Ni14PtAu (Amm2); r2SCAN; volume per atom 11.5 A^3/atom
Ba4TiAs4 (P-43n); r2SCAN+rVV10; dE_g/dP -27.3 meV/GPa; calculated volumetric deformation potential of the energy gap 1.14 eV; calculated slope of the minimum direct gap vs. ln(V/V_0) 1.14 eV; bulk modulus −V(∂P/∂V) 41.9 GPa
ScNaRb₂Br₆ (Fm3̄m); r2SCAN+rVV10 shifted to the HSE06 gap; long-wavelength refractive index 1.77; electronic part of the relative permittivity (ε_el) 3.14; RI at 589 nm 1.81; reciprocal dispersive power 26; lowest photon energy with direct absorption coefficient α_dir ≥ 1 μm⁻¹ 4.64 eV; calculated absorption threshold measured from the band-gap energy 0.12 eV
TiTlCsI₆ (P312); r2SCAN+rVV10; average net Bader charge per Cs atom 0.83 e; average net Bader charge per Tl atom 0.61 e; average net Bader charge per Ti atom 1.75 e; average net Bader charge per I atom -0.53 e
BaBiO₃ (barium bismuthate) (R3̄); r2SCAN; plasma energy 0.50 eV; root mean square (RMS) electron velocity on the Fermi surface 2.41 ×10⁵ m/s; resistivity–mean free path product (ρλ) 489 ×10⁻¹⁶ Ω m²; smallest principal plasma frequency 0.12 eV; maximum Drude plasma frequency 0.60 eV; electrical resistivity times electron mean free path (ρ·λ) for transport along the best axis 333 ×10⁻¹⁶ Ω m²
AuCu₃Pt (C2/c); r2SCAN; calculated E_g^SOC 0.00 eV
CdSO4·H2O (P21/c); r2SCAN; occupation n_4d per Cd atom 10; occupied Cd 4d band centre relative to the VBM -5.96 eV; occupation n_1s per H atom 0.4; occupied H 1s band centre relative to the VBM -7.15 eV; occupation n_3p per S atom 1.2; occupied S 3p band centre relative to the VBM -5.97 eV
HfTiIr (Imma); r2SCAN; absorptive part of the interband relative permittivity at 0.5 eV 26; absorptive part of the interband relative permittivity at 0.75 eV 35; absorptive part of the interband relative permittivity at 1 eV 47; absorptive part of the interband relative permittivity at 1.25 eV 39; absorptive part of the interband relative permittivity at 1.5 eV 29; absorptive part of the interband relative permittivity at 2 eV 25